Q: What does PBEsol give for tetragonal BaNiS2 in P4/nmm, tetragonal?
A: The average DOS within approximately ±0.2 eV of the Fermi level is 0.460 states/eV per atom.

Task: estimate the LDA (VWN) result for rhombohedral NbSSe in R3m, rhombohedral.
Answer: average DOS within approximately ±0.2 eV of the Fermi level 0.891 states/eV per atom and mean Fermi velocity ⟨vF⟩ 2.317 10⁵ m/s

Task: estimate the PBE result for the (11-20) facet of trigonal Mo2C (dimolybdenum carbide) in P-3m1, trigonal (7.7 Å film).
Answer: average DOS within approximately ±0.2 eV of the Fermi level 0.772 states/eV per atom

Q: What does PBE give for tetragonal NiIn2 (101) in I4/mcm, tetragonal (8.4 Å film) (remark: doubtful)?
A: The average DOS within approximately ±0.2 eV of the Fermi level is 0.562 states/eV per atom.

Task: estimate the PBE+SOC result for orthorhombic MgAg2 (001) in Immm, orthorhombic (4.4 Å film).
Answer: average DOS within approximately ±0.2 eV of the Fermi level 0.359 states/eV per atom

Q: What does LDA give for the (101) facet of tetragonal Fe2B (diiron boride) in I4/mcm, tetragonal (6.3 Å film)?
A: The average DOS within approximately ±0.2 eV of the Fermi level is 1.036 states/eV per atom, the spin polarization near EF is -12.52 % and the largest on-site spin moment is 2.229 μ_B.

Q: What does rSCAN give for a slab cut parallel to the (100) plane of TiNiSi2 (about 8 Å thick (on the ordered crystal's own axes), with Hf for the outermost Ti)?
A: The average DOS within approximately ±0.2 eV of the Fermi level is 0.363 states/eV per atom.

Task: estimate the PBE result for the (010) facet of orthorhombic MoP2 (molybdenum diphosphide) in Cmc2_1, orthorhombic (16.7 Å film).
Answer: average DOS within approximately ±0.2 eV of the Fermi level 0.229 states/eV per atom

Task: estimate the PW91 result for a (101) film of Al2Cu (about 10 Å thick, with Ir for the outermost Cu) (remark: doubtful).
Answer: average DOS within approximately ±0.2 eV of the Fermi level 0.354 states/eV per atom

Task: estimate the SCAN result for a slab cut parallel to the (111) plane of Rh (rhodium) (about 9 Å thick, with Cu for the outermost Rh).
Answer: average DOS within approximately ±0.2 eV of the Fermi level 1.159 states/eV per atom

Task: estimate the PBEsol result for tetragonal TiAgAl2 (110) in P4/mmm, tetragonal (4.1 Å film).
Answer: average DOS within approximately ±0.2 eV of the Fermi level 0.829 states/eV per atom

Task: estimate the r2SCAN+rVV10 result for a slab cut parallel to the (100) plane of ordered PtGe0.5Si0.5 (about 10 Å thick ({110} on the underlying tetragonal axes), with Ti for the outermost Ge).
Answer: average DOS within approximately ±0.2 eV of the Fermi level 0.431 states/eV per atom

Task: estimate the PBEsol result for tetragonal Na2FeCdAs2 (001) in P-4m2, tetragonal (14.4 Å film).
Answer: average DOS within approximately ±0.2 eV of the Fermi level 0.729 states/eV per atom, spin polarization near EF -70.07 % and largest on-site spin moment 2.954 μ_B

Task: estimate the r2SCAN result for Ta2CS in R-3m.
Answer: average DOS within approximately ±0.2 eV of the Fermi level 0.359 states/eV per atom and mean Fermi velocity ⟨vF⟩ 5.551 10⁵ m/s

Task: estimate the PBEsol result for the (11-20) facet of hexagonal PdSe (palladium(II) selenide) in P6_3/mmc, hexagonal (7.6 Å film).
Answer: average DOS within approximately ±0.2 eV of the Fermi level 0.573 states/eV per atom

Task: estimate the r2SCAN result for a slab cut parallel to the (001) plane of Co2CuAl (about 8 Å thick (on the ordered crystal's own axes), with In for the outermost Al).
Answer: average DOS within approximately ±0.2 eV of the Fermi level 0.620 states/eV per atom, spin polarization near EF -36.81 % and largest on-site spin moment 1.880 μ_B